Computed values

Sr3Ni2Cu4P6 in Immm by r²SCAN => Ni–P nearest-neighbor distance 2.29 Å, d$_{NN}$(P–P) 2.29 Å, Cu–P nearest-neighbor distance 2.31 Å, Sr–P nearest-neighbor distance 3.16 Å
Ba2Se3 in C2/m by r²SCAN+rVV10 => d$_{NN}$(Se–Se) 2.72 Å, Ba–Se nearest-neighbor distance 3.23 Å
K3YU2Te6 in C2/m by r²SCAN+rVV10 => Y–Te nearest-neighbor distance 3.11 Å, U–Te nearest-neighbor distance 3.18 Å, K–Te nearest-neighbor distance 3.48 Å
rhombohedral In$_2$Sb$_3$ in R-3m by r²SCAN+rVV10 => d$_{NN}$(Sb–Sb) 2.98 Å, In–Sb nearest-neighbor distance 2.99 Å
orthorhombic KGdBeSe$_3$ in Cmcm by r²SCAN+rVV10 => Be–Se nearest-neighbor distance 2.22 Å, Gd–Se nearest-neighbor distance 2.84 Å, K–Se nearest-neighbor distance 3.31 Å
rhombohedral Rb$_2$Nb$_6$VCl$_{18}$ in R-3 by r²SCAN+U => Nb–Cl nearest-neighbor distance 2.45 Å, V–Cl nearest-neighbor distance 2.56 Å, Rb–Cl nearest-neighbor distance 3.48 Å
WFe2Rh5 in I4/mmm by r²SCAN => Fe–Rh nearest-neighbor distance 2.58 Å, d$_{NN}$(Rh–Rh) 2.69 Å, W–Rh nearest-neighbor distance 2.69 Å
monoclinic Sr$_2$Ni$_2$Sn$_2$N in C2/m by r²SCAN => Ni–N nearest-neighbor distance 1.74 Å, Ni–Sn nearest-neighbor distance 2.55 Å, Sr–N nearest-neighbor distance 2.74 Å
triclinic In$_3$Ga$_4$Sn$_2$ in P-1 by r²SCAN => d$_{NN}$(Ga–Ga) 2.55 Å, In–Ga nearest-neighbor distance 2.83 Å, Ga–Sn nearest-neighbor distance 2.85 Å
Y4RhIn12 in Im-3m by r²SCAN => Rh–In nearest-neighbor distance 2.63 Å, d$_{NN}$(In–In) 3.10 Å, Y–In nearest-neighbor distance 3.30 Å
CsAgYCl6 in C2 by r²SCAN+rVV10 => Ag–Cl nearest-neighbor distance 2.46 Å, Y–Cl nearest-neighbor distance 2.57 Å, Cs–Cl nearest-neighbor distance 3.41 Å
triclinic NaFe$_2$(HPO$_4$)(PO$_4$) in P-1 by r²SCAN+U => H–O nearest-neighbor distance 1.01 Å, P–O nearest-neighbor distance 1.53 Å, Fe–O nearest-neighbor distance 1.95 Å, Na–O nearest-neighbor distance 2.35 Å
hexagonal ZrTiAsP in P-6m2 by r²SCAN => Ti–P nearest-neighbor distance 2.46 Å, Zr–P nearest-neighbor distance 2.59 Å, Ti–As nearest-neighbor distance 2.66 Å, Zr–As nearest-neighbor distance 2.76 Å
cubic TiCu$_4$Au in F-43m by r²SCAN => d$_{NN}$(Cu–Cu) 2.40 Å, Cu–Au nearest-neighbor distance 2.82 Å, Ti–Cu nearest-neighbor distance 2.82 Å
monoclinic YSc$_2$Au$_6$ in C2/m by r²SCAN => d$_{NN}$(Au–Au) 2.87 Å, Y–Au nearest-neighbor distance 2.90 Å, Sc–Au nearest-neighbor distance 2.91 Å
tetragonal HfIr$_4$Sn$_6$ in I-42m by r²SCAN => Ir–Sn nearest-neighbor distance 2.59 Å, Hf–Ir nearest-neighbor distance 3.04 Å
monoclinic NiCu$_2$Al$_2$ in C2/c by r²SCAN => Cu–Al nearest-neighbor distance 2.47 Å, Ni–Al nearest-neighbor distance 2.47 Å
monoclinic Cs$_3$Sc$_2$PuTe$_6$ in C2/m by r²SCAN+rVV10 => Sc–Te nearest-neighbor distance 2.98 Å, Pu–Te nearest-neighbor distance 3.13 Å, Cs–Te nearest-neighbor distance 3.69 Å
monoclinic C$_{10}$H$_{10}$N$_8$ in P2$_1$/c by r²SCAN+rVV10 => H–N nearest-neighbor distance 1.01 Å, C–H nearest-neighbor distance 1.09 Å, C–N nearest-neighbor distance 1.32 Å
InIrCl6 in C2 by r²SCAN+rVV10 => Ir–Cl nearest-neighbor distance 2.35 Å, In–Cl nearest-neighbor distance 2.53 Å
trigonal Li$_2$SnI$_6$ in P-31m by r²SCAN+rVV10 => Sn–I nearest-neighbor distance 2.88 Å, Li–I nearest-neighbor distance 2.95 Å
rhombohedral Na$_3$Ga(SO$_4$)$_3$ in R-3 by r²SCAN => S–O nearest-neighbor distance 1.45 Å, Ga–O nearest-neighbor distance 1.95 Å, Na–O nearest-neighbor distance 2.29 Å
monoclinic In$_6$Ga in C2/m by r²SCAN => In–Ga nearest-neighbor distance 2.83 Å, d$_{NN}$(In–In) 3.03 Å
tetragonal IrPd$_3$In$_4$ in P4/mmm by r²SCAN => Ir–In nearest-neighbor distance 2.81 Å, Pd–In nearest-neighbor distance 2.82 Å
monoclinic La$_4$Ni$_2$Ga$_5$ in P2/m by r²SCAN => d$_{NN}$(Ni–Ni) 2.30 Å, Ni–Ga nearest-neighbor distance 2.37 Å, d$_{NN}$(Ga–Ga) 2.56 Å, La–Ni nearest-neighbor distance 2.89 Å, La–Ga nearest-neighbor distance 3.16 Å
Y4RuAl in C2/c by r²SCAN => Y–Ru nearest-neighbor distance 2.84 Å, Y–Al nearest-neighbor distance 3.14 Å
hexagonal PuPdGa in P6$_3$/mmc by r²SCAN => Pd–Ga nearest-neighbor distance 2.62 Å, Pu–Pd nearest-neighbor distance 3.12 Å
tetragonal MnPt$_6$In in P4/mmm by r²SCAN => Mn–Pt nearest-neighbor distance 2.76 Å, d$_{NN}$(Pt–Pt) 2.76 Å, Pt–In nearest-neighbor distance 2.80 Å
ZrCo6Sn6 in P6/mmm by r²SCAN => Co–Sn nearest-neighbor distance 2.63 Å, Zr–Sn nearest-neighbor distance 2.86 Å
trigonal CeAgMnF$_6$ in P-31c by r²SCAN+U => Mn–F nearest-neighbor distance 2.12 Å, Ce–F nearest-neighbor distance 2.32 Å, Ag–F nearest-neighbor distance 2.47 Å
TmCoSn in Pnma by r²SCAN => Co–Sn nearest-neighbor distance 2.62 Å, Tm–Co nearest-neighbor distance 2.91 Å
orthorhombic Sc$_6$Cu$_5$Si in Cmmm by r²SCAN => Sc–Cu nearest-neighbor distance 2.78 Å, Sc–Si nearest-neighbor distance 2.82 Å